Calculations on W$_2$MnLa$_2$Ba$_2$O$_{12}$ [R$\bar{3}$m] with r2SCAN+U yield a Ba 5p orbital occupancy per atom of 5.9, an occupied Ba 5p band centre relative to the VBM of -12.79 eV, a La 5d orbital occupancy per atom of 1.1, an occupied La 5d band centre relative to the VBM of -4.52 eV, a La 4f orbital occupancy per atom of 0.2 and an occupied La 4f band centre relative to the VBM of -3.45 eV.

Calculations on C16H20CoMo6N6O22 [P-1] with r2SCAN+rVV10 yield an O 2p orbital occupancy per atom of 4.8, an occupied O 2p band centre relative to the VBM of -3.94 eV, a N 2p orbital occupancy per atom of 3.2, an occupied N 2p band centre relative to the VBM of -6.42 eV, a H 1s orbital occupancy per atom of 0.5 and an occupied H 1s band centre relative to the VBM of -7.40 eV.